Computed values

| Formula | Space group | System | Theory | Remark | Result | experiment |
|---|---|---|---|---|---|---|
| ordered Ga<sub>0.8</sub>Al<sub>0.2</sub>Sb | I-4 | - | mTASK | - | calculated direct gap E<sub>g</sub>,dir 1.158 eV | Ga0.8Al0.2Sb (alloy, F-43m): band gap 0.94 eV (300 K, cast ingot, p-type 8.6e17 to 2.8e18 cm-3, optical) |
| RbLiZnS<sub>2</sub> (rubidium lithium zinc sulfide) | C2/c | - | HSE06 | - | calculated direct gap E<sub>g</sub>,dir 3.827 eV | - |
| Be3ZnSe4 | P-43m | at 10 GPa | vdW-DF3-opt1 | - | calculated direct gap E<sub>g</sub>,dir 2.469 eV | - |
| Be<sub>2</sub>SnGeP<sub>4</sub> | I-4 | - | SCAN0 | - | calculated direct gap E<sub>g</sub>,dir 2.619 eV | - |
| NaSrP (sodium strontium phosphide) | R-3m | - | GW (G₀W₀@r2SCAN) | - | calculated direct gap E<sub>g</sub>,dir 1.830 eV | - |
| SrTeF<sub>6</sub> | C2/m | - | HSE06 | - | calculated direct gap E<sub>g</sub>,dir 5.680 eV | - |
| BeCdPo<sub>2</sub> | Pmn2<sub>1</sub> | - | M11-L | - | calculated direct gap E<sub>g</sub>,dir 1.788 eV | - |
| KNaTl<sub>2</sub>I<sub>4</sub> (potassium sodium thallium iodide) | P2/m | +1.5% uniaxial strain along [100] | LAK | - | calculated direct gap E<sub>g</sub>,dir 3.273 eV | - |
| NaFeO<sub>3</sub> (sodium iron oxide) | R-3c | - | HSE06 | not the ground state | calculated direct gap E<sub>g</sub>,dir 0.567 eV; arithmetic mean of the Voigt and Reuss shear moduli 77.71 GPa; Hill-averaged Young's modulus 201.0 GPa; largest local spin magnetic moment μ<sub>spin</sub> 2.699 Bohr magnetons; Poisson's ratio ν<sub>H</sub> in the Hill approximation 0.293; aggregate compressional wave velocity V<sub>P</sub> 7.723 km/s | - |
| Sr<sub>2</sub>SnI<sub>6</sub> (strontium tin iodide) | C2/m | +1.5% biaxial strain in the (001) plane | SCAN+rVV10 | - | calculated direct gap E<sub>g</sub>,dir 2.697 eV | - |
| InAl2P3 | I-4m2 | on the lattice of InAl2As3 | LDA | - | calculated direct gap E<sub>g</sub>,dir 1.361 eV | - |
| ZnGa<sub>2</sub>GeO<sub>6</sub> | P-3m1 | - | HISS | - | calculated direct gap E<sub>g</sub>,dir 2.123 eV | - |